Calculated properties

According to r²SCAN, W2O3(PO4)2 [Pnma] has a vib. free energy (50 K) of 91 meV/atom, a vib. free energy (100 K) of 90 meV/atom, a vib. free energy (200 K) of 82 meV/atom, a vib. free energy (298 K) of 68 meV/atom, a vib. free energy (600 K) of -7 meV/atom and a vib. free energy (1000 K) of -158 meV/atom. According to r²SCAN+U, CaFe2(P2O7)2 [P-1] has a vib. free energy (50 K) of 93 meV/atom, a vib. free energy (100 K) of 92 meV/atom, a vib. free energy (200 K) of 84 meV/atom, a vib. free energy (298 K) of 71 meV/atom, a vib. free energy (600 K) of -1 meV/atom and a vib. free energy (1000 K) of -149 meV/atom. At the r²SCAN+U level, MnNbO4 (manganese niobium oxide) [C2/m] shows a vib. free energy (50 K) of 70 meV/atom, a vib. free energy (100 K) of 69 meV/atom, a vib. free energy (200 K) of 61 meV/atom, a vib. free energy (298 K) of 45 meV/atom, a vib. free energy (600 K) of -37 meV/atom and a vib. free energy (1000 K) of -202 meV/atom. According to r²SCAN, LaMg2H7 (lanthanum magnesium hydride) [P41212] has a vib. free energy (50 K) of 135 meV/atom, a vib. free energy (100 K) of 134 meV/atom, a vib. free energy (200 K) of 129 meV/atom, a vib. free energy (298 K) of 120 meV/atom, a vib. free energy (600 K) of 70 meV/atom and a vib. free energy (1000 K) of -41 meV/atom. According to r²SCAN, Mg2V2O7 (magnesium vanadium oxide) [C2/m] has a vib. free energy (50 K) of 75 meV/atom, a vib. free energy (100 K) of 74 meV/atom, a vib. free energy (200 K) of 65 meV/atom, a vib. free energy (298 K) of 50 meV/atom, a vib. free energy (600 K) of -31 meV/atom and a vib. free energy (1000 K) of -193 meV/atom. According to r²SCAN, AgRuTeO6 [P-31c] has a vib. free energy (50 K) of 67 meV/atom, a vib. free energy (100 K) of 65 meV/atom, a vib. free energy (200 K) of 54 meV/atom, a vib. free energy (298 K) of 37 meV/atom, a vib. free energy (600 K) of -53 meV/atom and a vib. free energy (1000 K) of -227 meV/atom. At the r²SCAN level, AgCu2SiF8 [P-1] shows a vib. free energy (50 K) of 54 meV/atom, a vib. free energy (100 K) of 50 meV/atom, a vib. free energy (200 K) of 35 meV/atom, a vib. free energy (298 K) of 12 meV/atom, a vib. free energy (600 K) of -98 meV/atom and a vib. free energy (1000 K) of -300 meV/atom. At the r²SCAN+rVV10 level, Ba2ZrTe2S2 [I4/mmm] shows a vib. free energy (50 K) of 23 meV/atom, a vib. free energy (100 K) of 16 meV/atom, a vib. free energy (200 K) of -10 meV/atom, a vib. free energy (298 K) of -48 meV/atom, a vib. free energy (600 K) of -209 meV/atom and a vib. free energy (1000 K) of -481 meV/atom. According to r²SCAN, CaVOS2 [C2/m] has a vib. free energy (50 K) of 46 meV/atom, a vib. free energy (100 K) of 44 meV/atom, a vib. free energy (200 K) of 32 meV/atom, a vib. free energy (298 K) of 10 meV/atom, a vib. free energy (600 K) of -97 meV/atom and a vib. free energy (1000 K) of -297 meV/atom. According to r²SCAN, FeGa2S4 [I-42m] has a vib. free energy (50 K) of 42 meV/atom, a vib. free energy (100 K) of 39 meV/atom, a vib. free energy (200 K) of 25 meV/atom, a vib. free energy (298 K) of 1 meV/atom, a vib. free energy (600 K) of -114 meV/atom and a vib. free energy (1000 K) of -325 meV/atom. According to r²SCAN, LaIn2 intermetallic [Imma] has a vib. free energy (50 K) of 16 meV/atom, a vib. free energy (100 K) of 8 meV/atom, a vib. free energy (200 K) of -22 meV/atom, a vib. free energy (298 K) of -65 meV/atom, a vib. free energy (600 K) of -240 meV/atom and a vib. free energy (1000 K) of -532 meV/atom. At the r²SCAN+rVV10 level, MgPSeS2 [C2/m] shows a vib. free energy (50 K) of 47 meV/atom, a vib. free energy (100 K) of 45 meV/atom, a vib. free energy (200 K) of 31 meV/atom, a vib. free energy (298 K) of 8 meV/atom, a vib. free energy (600 K) of -102 meV/atom and a vib. free energy (1000 K) of -306 meV/atom.